First-principles data

Compound; Space group; Case; Functional; Remark; Surface energy γ [J/m2]
Pb₃Sb₄O₉; R3; (10-11) facet; DFT (r2SCAN); may be polar; 0.43
lutetium oxide; R-3c; (11-23) facet; DFT (r2SCAN); -; 1.68
Cr₂TiSiB₄; Pmmm; (001) facet; DFT (r2SCAN); -; 1.86
PdFe₂MgO₆; R3; (10-17) facet; r2SCAN+U; may be polar; 1.40
Sn₂In₆Cd₂AsP₉; P2; (22-1) facet; r2SCAN+rVV10; may be polar; 0.92
Mo₂Ti; P-3m1; (0001) facet; r2SCAN+rVV10; -; 3.04
In₂GeS; Pna2₁; (100) facet; DFT (r2SCAN); -; 0.47
KHg2F5; P21/c; (110) surface; DFT (r2SCAN); -; 0.37
SrBaSi; F-43m; (211) facet; r2SCAN+rVV10; may be polar; 0.71
ZnNiMg₂Ge₂; P-4m2; (111) facet, nonmagnetic calculation; DFT (PBEsol); -; 0.97
SnBaTe₂; R-3m; (10-17) facet; DFT (r2SCAN); -; 0.22
Al₂SiSe; I-42d; (101) facet; DFT (r2SCAN); may be polar; 0.91